First-principles data

Task: estimate the optB88-vdW//r2SCAN+rVV10 result for MoO2Cl2 adsorbed on a full inhibitor layer of pivalic acid (bound by tBuCOOH + OH* → C5H9O2* + H2O; 2.8 per nm²) on amorphous SiO2 with 4.1 OH per nm² (1.45 nm² cell) (remark: not checked against measurements; one patch of a glass that a learned potential made; the slab has a lower form).
Answer: molecular adsorption energy (negative if bound) -0.73 eV

Q: What does r2SCAN give for an O atom (neighbours Zn at 2.01 Å (which has 5 O), In at 2.08 Å (5 O), In at 2.16 Å (5 O), Ga at 2.16 Å (4 O); 2.57 Å from the defect) at an O vacancy holding one H (charge +1; as H on metal; the missing O was bonded to 1 In, 2 Ga and 1 Zn; nearest metals Ga at 1.9 Å, Zn at 2.1 Å, In at 2.3 Å, Ga at 2.5 Å and Ga at 2.9 Å) in InGaZnO4 in the amorphous phase (remark: not checked against measurements; a learned potential made the glass; without the cell's charged background, about 0.2 eV higher per unit of positive charge; with the core hole its sign may differ)?
A: The initial-state O 1s binding-energy shift (relative to its element's mean in the defect-free film) is 0.04 eV and the initial-state O 1s binding-energy shift (relative to the same atom without the defect) is 0.67 eV.